Task: estimate the optB88-vdW//rev-vdW-DF2 result for SiH3/Pt(111) (remark: the same calculation in rev-vdW-DF2 missed its lab check).
Answer: formation energy (against SiH4(g) and H2(g)) -1.26 eV

Task: estimate the HISS result for interstitial O near the amorphous-SiO2-on-amorphous-InGaZnO4 interface (model 2) (on the a-InGaZnO4 side, 5.2 Å from interface 2, bonds: 1 O at charge +2, 1 Si and 2 Zn at charge -2, Fermi level at the valence band maximum of a-InGaZnO4, chemical potential from O2 molecules) (remark: one site in one model; its depth differs with its charge; not checked against measurements).
Answer: formation energy (charge +2) -1.35 eV, formation energy (charge +1) -0.43 eV, formation energy (charge -1) 3.38 eV and formation energy (charge -2) 5.39 eV